DFT results

Formula  Symmetry  Case  Theory  E_vac − E_F [eV]  experiment
ScNi2Ga  P63/mmc  (10-16) surface, no spin  r²SCAN  3.69  -
Pd5Mn3 (110) surface  Cmmm, #65  -  r²SCAN  4.18  -
Ti5N2 (31-1) surface  C2/c, #15  -  r²SCAN+rVV10  3.15  -
NbIrGe  Pnma  (101) surface  r²SCAN  4.24  -
Mn2ThSi2 (102) surface  I4/mmm, #139  -  r²SCAN  3.59  -
Ni7Si3 (001) surface  C2/m, #12  spin-paired calculation  r²SCAN  4.88  -
Zr5Pb3Sn  P63/mcm  (11-20) surface  r²SCAN  3.93  -
Pt2Si  I4/mmm  (101) surface  r²SCAN+rVV10  5.01  Pt2Si (I4/mmm): work function 5.6 eV (approximate mid-value of reported values)
Ga2MgTb2 (201) surface  P4/mbm, #127  -  r²SCAN  3.73  -
Ti3N2 (311) surface  C2/m, #12  -  r²SCAN  3.31  -
YB2C2 (112) surface  P4/mbm, #127  -  r²SCAN  2.59  -
TiHfAs (101) surface  Pnma, #62  -  r²SCAN  3.78  -
AlMgCa (013) surface  Imma, #74  -  r²SCAN  3.37  -
NbTiAs (001) surface  Pnma, #62  -  r²SCAN  4.18  -
L12 Ir3Ta (221) surface  -  -  r²SCAN  4.76  -
ScAl2  Cmmm  (010) surface  r²SCAN  3.91  -
Ni2ZrSi2 (105) surface  I4/mmm, #139  spin-paired calculation  r²SCAN  4.10  -
K6PdSn2  R-3m  (01-12) surface  r²SCAN  1.92  -
froodite (Bi2Pd)  -  (001) facet  r²SCAN  4.17  -
MoSc (331) surface  Fd-3m, #227  -  r²SCAN  3.39  -
PdYSi (021) surface  Pmmn, #59  -  r²SCAN  3.08  -
Ga3IrTb (103) surface  Pnma, #62  -  r²SCAN  3.68  -
Nb5Te2 (001) surface  I4/mmm, #139  -  r²SCAN+rVV10  4.00  -
AlPdO2 (01-12) surface  R-3m, #166  -  r²SCAN  4.99  -